Computed values

## VSi3C4 (P3m1), nitrogen-for-carbon substitution (site 3 of 4), 1 in 16
SevenNet-0 (machine-learned potential) results
ΔE_sub: -1.5 eV

## rock-salt ZrN, tin-for-zirconium substitution, 1 in 16
PBE results
ΔE_sub: 6.0 eV

## MgZnO2 (P3m1), N substituting for O (site 6 of 6), 1 in 18
PBEsol results
remark: doubtful
ΔE_sub: 4.4 eV

## Ge7Si5 (P3m1), Sb substituting for Si (site 4 of 5), 1 in 15
r2SCAN results
ΔE_sub: 1.0 eV

## Ba2AgAuBi2 (P-6m2), magnesium-for-gold substitution, 1 in 4
LDA results
remark: doubtful
ΔE_sub: 0.6 eV

## Ti2AlC MAX phase, manganese-for-titanium substitution, 1 in 16
PBEsol results
ΔE_sub: 1.4 eV

## GeSiO4 (Cmmm), indium-for-germanium substitution, 1 in 4
SCAN results
remark: doubtful: it includes the strain energy of another functional's geometry
ΔE_sub: 3.4 eV

## TaNbC (P3m1), phosphorus-for-carbon substitution, 1 in 9
PBEsol results
ΔE_sub: 1.4 eV

## 2H-SiC (P6_3mc), arsenic-for-carbon substitution, 1 in 24
PBEsol results
ΔE_sub: 4.2 eV

## WC-type NbN, carbon-for-nitrogen substitution, 1 in 18
MACE-MPA-0 (machine-learned potential) results
ΔE_sub: 2.2 eV

## Al3PAs2 (I-4m2), tin-for-aluminum substitution (next to 4 As), 1 in 15
r2SCAN results
ΔE_sub: 2.2 eV

## zinc-blende ZnS, selenium-for-sulfur substitution, 1 in 16
PET-OMAD-S (machine-learned potential) results
ΔE_sub: 0.4 eV

## SnGe3SSe3 (Pm), Ga substituting for Ge (next to 1 S and 2 Se), 1 in 12
r2SCAN+rVV10 results
ΔE_sub: 0.1 eV

## Ga7P6As (Cm), aluminum-for-gallium substitution (site 2 of 4), 1 in 14
PBE+D3 results
remark: doubtful: it includes the strain energy of another functional's geometry
ΔE_sub: -0.4 eV

## In2AlAs2Sb (P3m1), Ge substituting for Al, 1 in 4
r2SCAN results
ΔE_sub: 1.5 eV

## Ti4GaAlC2 (P-6m2), boron-for-carbon substitution, 1 in 8
MACE-MPA-0 (machine-learned potential) results
ΔE_sub: 1.5 eV